Calculated properties

At the r2SCAN+rVV10 level, SrTe3S6 (Cmc21) shows an energy offset between the first and second valence bands of 0.03 eV.
At the r2SCAN+rVV10 level, C$_{12}$H$_{8}$S$_{4}$ (P-1) shows an energy offset between the first and second valence bands of 0.08 eV.
At the DFT (r2SCAN) level, GaAl7N8 (Cm) shows an energy offset between the first and second valence bands of 0.06 eV.
According to DFT (r2SCAN), AgTmS$_{2}$ (I4$_{1}$md) has an energy offset between the first and second valence bands of 0.00 eV.